First-principles data

According to MS2, IrCo2 intermetallic in P-3m1 (remark: not the ground state) has a density of states within about 0.2 eV of the Fermi level of 1.083 states/eV per atom, a mean Fermi velocity of 3.394 10⁵ m/s, a spin polarisation near the Fermi level of -30.06 % and a largest spin moment on one atom of 1.875 μB.
According to PBEsol, spinel copper(II) aluminate (same cell size and shape as CuCr2O4) has a net magnetic moment of 0.1 μB per atom.
According to PBE, MgCl2 in I-42d has a bulk modulus of 4 GPa.
According to LDA, cadmium tin oxide (CdSn3O4) in P4mm has a volume of 17 Å³ per atom.
According to PBE, La4N2O3 in P-6m2 (3 GPa) has a change in volume of -2.655 %.
According to PBE, sodium tantalum niobium oxide (Na2TaNbO6) in R3 (+1% [0001] uniaxial strain) has a lattice constant a of 5.532 Å, a lattice constant c of 13.96 Å, a density of 5.598 g/cm³, a mean distance to the nearest neighbour of 2.023 Å, a shortest distance from O to its first shell of neighbours of 1.913 Å and a longest distance from O to its first shell of neighbours of 2.104 Å.
At the r2SCAN level, Sn2Cs2Cl3Br3 in P4mm (remark: doubtful: it includes the strain energy of another functional's geometry) shows a formation energy of -1.5 eV per atom.
According to WC, CdSnCl4 in C2/m (on the lattice of PbSnCl4) (remark: doubtful) has a hole mass (harmonic mean over directions) of 2.553 m_e.
At the PBE level, CaCdSbI in Pmm2 (at 1 GPa) shows a volume of 42 Å³ per atom.
According to PBEsol, hcp nickel has a lowest optical phonon at the zone centre (negative if imaginary) of 142.3 cm⁻¹.
According to HSE06@PBE, α-aluminium oxide has a calculated band gap of 7.7 eV. In experiments on it, the band gap is 8.8 eV (α, direct).
At the PBEsol level, zinc indium gallium telluride (ZnInGaTe4) in C2 ((001) plane strained biaxially by +1.5%) shows a hole mass (harmonic mean over directions) of 0.175 m_e, an energy relative to the unstrained cell of 2.939 meV/atom and a mean in-plane stress, positive in tension of 1.036 GPa.
At the r2SCAN level, ZnI2O6 in P2_1 ((001) plane strained biaxially by +0.75%) shows a longest distance from O to its first shell of neighbours of 2.077 Å and a strain normal to the (001) plane of -0.547 %.
At the r2SCAN level, silicon(IV) oxide in C2 shows a calculated band gap of 6.4 eV. When SiO2 (phase not stated) is measured, the band gap is 9.0 eV (indirect).
According to PET-OMAD-S (machine-learned potential), Cu4InAu3Sn4 in P4mm (-0.8% biaxial strain in the (001) plane) has an energy relative to the unstrained cell of 0.809 meV/atom and a mean in-plane stress, positive in tension of -0.885 GPa.
According to PBE, cesium mercury antimonide (CsHgSb) in P6_3/mmc has a lowest optical phonon at the zone centre (negative if imaginary) of 23.92 cm⁻¹.
According to PBE0@PBE, Sn4AsF4Cl in Cm has a calculated smallest direct gap of 1.713 eV.
At the PBE level, La2MnFeO6 in P4/mmm shows a formation energy of -2.5 eV per atom.
According to PET-OMat-S (machine-learned potential), scandium indium nitride (Sc4InN5) in R-3m has a formation energy of -1.5 eV per atom.
At the LDA level, zirconium carbide (Zr3C2) in P6_3/mmc (4 GPa) shows a volume of 15 Å³ per atom.
According to r2SCAN, Pb2SbF in P4/mmm (same cell size and shape as Ba2SbF) has a density of states within about 0.2 eV of the Fermi level of 0.233 states/eV per atom and a mean Fermi velocity of 4.236 10⁵ m/s.
At the PBEsol level, hafnium titanate in C2/m ((001) plane strained biaxially by +3%) shows a lattice constant a of 13.02 Å, a lattice constant b of 3.979 Å, a lattice constant c of 6.650 Å, a density of 5.872 g/cm³, a mean distance to the nearest neighbour of 1.928 Å and a shortest distance from Ti to its first shell of neighbours of 1.741 Å. Measurements on unstrained HfTiO4 (Pbcn) find a density of 7.21 g/cm³.
At the PBE level, HfZr2VO8 in Pmm2 shows a density of 6.808 g/cm³, a mean distance to the nearest neighbour of 2.034 Å, a lattice constant a of 3.551 Å, a lattice constant b of 3.555 Å, a lattice constant c of 10.43 Å and a mean distance from the V site to its 4 nearest neighbours of 1.989 Å.
At the SevenNet-l3i5 (machine-learned potential) level, Sn3SiO8 in C2 shows a lowest optical phonon at the zone centre (negative if imaginary) of 64.26 cm⁻¹.